DFT results

Q: What does r²SCAN give for YAu2ZnGa intermetallic (space group I-4m2)?
A: The EFG tensor eigenvalue Vzz for Au is -21.5 ×10²¹ V/m², the Au quadrupolar asymmetry parameter ηQ is 0.04, the abs(CQ) for Au is 284 MHz and the highest Au NQR frequency is 142 MHz.

Q: What does r²SCAN with HSE06 band edges give for Y on Ba's site in BaLa2O4 (space group Pnma) (in the growth that favours it most) (remark: further charges may be stable)?
A: The energy of defect formation with the Fermi level at the gap centre is 0.09 eV.

Task: estimate the r²SCAN result for Ba2Sr3Mg2 intermetallic (space group Cmmm).
Answer: ρ × λ (worst axis) 144 ×10⁻¹⁶ Ω m²

Q: What does r²SCAN give for the Mössbauer hyperfine parameters of 193Ir in SnAl3IrY3Si (space group P-6)?
A: The QS(Ir) is 0.14 mm/s, the EFG tensor eigenvalue Vzz for Ir is 0.92 ×10²¹ V/m² and the Ir quadrupolar asymmetry parameter ηQ is 0.00.

Task: estimate the r²SCAN with HSE06 band edges result for a Ti-on-Zn antisite defect (Ti_Zn) in ilmenite-type TiZnO3 (defect formation energy minimized over growth conditions) (remark: further charges may be stable).
Answer: energy of formation for net charge +1 with the electron chemical potential at the VBM -2.68 eV

Q: What does r²SCAN+rVV10 with HSE06 band edges give for a MoSi2N4/Bi2Te2Se heterobilayer (remark: this method failed a lab check: barrier for holes)?
A: The valence band step from the top layer to the bottom layer is 0.424 eV.

Task: estimate the r²SCAN+rVV10 result for the Mössbauer hyperfine parameters of 193Ir in Ba8RhIr2 intermetallic (space group C2/m).
Answer: QS(Ir) 1.39 mm/s, EFG tensor eigenvalue Vzz for Ir 8.13 ×10²¹ V/m² and Ir quadrupolar asymmetry parameter ηQ 0.84

Task: estimate the r²SCAN result for Y(HCO2)3 (space group R3m).
Answer: u_rms,∥c(Y, 298 K) 0.072 angstrom, rms displacement of Y perpendicular to c at 298 K 0.074 angstrom, u_rms,∥c(H, 298 K) 0.114 angstrom, rms displacement of H perpendicular to c at 298 K 0.226 angstrom, u_rms,∥c(C, 298 K) 0.084 angstrom and rms displacement of C perpendicular to c at 298 K 0.107 angstrom

Q: What does r²SCAN with HSE06 band edges give for a B interstitial (B_i) in MgB2C2 (space group Cmce) (defect formation energy minimized over growth conditions) (remark: further charges may be stable)?
A: The energy of formation for net charge +3 with the electron chemical potential at the VBM is 0.99 eV, the energy of formation for net charge +2 with the electron chemical potential at the VBM is 1.70 eV, the energy of formation for net charge +1 with the electron chemical potential at the VBM is 2.34 eV, the energy of formation for net charge 0 with the electron chemical potential at the VBM is 3.31 eV, the energy of formation for net charge -1 with the electron chemical potential at the VBM is 4.50 eV and the energy of formation for net charge -2 with the electron chemical potential at the VBM is 6.26 eV.

Q: What does r²SCAN give for the 197Au Mössbauer spectrum of Pd2Cu2Au (space group C2/m)?
A: The QS(Au) is 0.85 mm/s, the EFG tensor eigenvalue Vzz for Au is 7.79 ×10²¹ V/m² and the Au quadrupolar asymmetry parameter ηQ is 0.41.

Q: What does r²SCAN with HSE06's shift give for Sb27Se73 glass?
A: The calculated Tauc gap is 1.442 eV and the refractive index n at λ = 1550 nm is 2.980.

Task: estimate the r²SCAN+U+rVV10 result for manganese gold fluoride (MnAu2F8) (space group P-1).
Answer: abs(CQ) for Au 289 MHz and highest Au NQR frequency 152 MHz

Task: estimate the r²SCAN result for HgCu2SiTeS3 (space group Cm).
Answer: u_rms(Cu) along b at 298 K 0.132 angstrom and u_rms(Hg) along b at 298 K 0.185 angstrom

Q: What does r²SCAN+rVV10 give for CuMoTeO6 (space group P21212)?
A: The one-dimensional rms displacement of Cu atoms at 298 K is 0.084 angstrom, the one-dimensional rms displacement of Mo atoms at 298 K is 0.085 angstrom, the one-dimensional rms displacement of Te atoms at 298 K is 0.076 angstrom and the one-dimensional rms displacement of O atoms at 298 K is 0.105 angstrom.

Q: What does HSE06 give for a vacancy on the S sublattice (V_S) in ordered WSe0.5S1.5 (space group Pm) (1b (0.33, 0.5, 0.24))?
A: The (0/−) level relative to the valence band maximum is 1.02 eV and the (0/−) level's depth below the conduction band minimum is 0.52 eV.

Q: What does r²SCAN with spin–orbit coupling give for HfTaMn4 intermetallic (space group P-3m1)?
A: The magnetocrystalline anisotropy energy per unit volume is 2.35 MJ/m³ and the MAE is 0.33 meV per magnetic atom.

Q: What does r²SCAN+rVV10 give for cubic SrF2(111)/fcc Rh(111) (remark: an idealized interface; this method failed its lab check)?
A: The relaxed-ion A/C of the interface is -1.9 m²/F and the ΔEOT in the static (relaxed-ion) limit is -0.6 angstrom.

Q: What does r²SCAN+rVV10 give for barium copper gold antimonide (Ba2CuAuSb2) (space group P-6m2)?
A: The EFG tensor eigenvalue Vzz for Au is 47.7 ×10²¹ V/m², the Au quadrupolar asymmetry parameter ηQ is 0.00, the abs(CQ) for Au is 631 MHz and the highest Au NQR frequency is 315 MHz.

Q: What does r²SCAN+rVV10 give for the Mössbauer hyperfine parameters of 197Au in Sr2Pt3AuBi4 intermetallic (space group P-4m2)?
A: The QS(Au) is -0.57 mm/s, the EFG tensor eigenvalue Vzz for Au is -5.41 ×10²¹ V/m² and the Au quadrupolar asymmetry parameter ηQ is 0.00.

Q: What does r²SCAN give for ScCu2YO2Se2 (space group P4mm)?
A: The electron polaron effective mass is 3.1 m_0.

Q: What does r²SCAN give for rubidium osmium vanadium oxide (RbOsV2O8) (space group P-1)?
A: The distance to the convex hull is 4 meV atom⁻¹, the cohesive energy (E_coh) is 5.53 eV per atom, the crystal density is 4.20 g cm⁻³ and the DFT+SOC formation energy is -2.121 eV per atom.

Task: estimate the r²SCAN with spin–orbit coupling result for Ni3Pt4Cu (space group Pmma).
Answer: magnetocrystalline anisotropy energy per unit volume 0.61 MJ/m³, MAE 0.13 meV per magnetic atom, anisotropy field 3.3 T, magnetic hardness parameter 1.90 and upper limit of the energy product 42 kJ/m³

Q: What does r²SCAN give for Ca3LaIr8 intermetallic (space group P3m1)?
A: The EFG tensor eigenvalue Vzz for La is 0.97 ×10²¹ V/m², the abs(CQ) for La is 4.85 MHz and the highest La NQR frequency is 1.04 MHz.

Task: estimate the r²SCAN+rVV10 result for the 197Au Mössbauer spectrum of SrYAuTeSe2 (space group Cmcm).
Answer: QS(Au) 1.00 mm/s, EFG tensor eigenvalue Vzz for Au 9.15 ×10²¹ V/m² and Au quadrupolar asymmetry parameter ηQ 0.42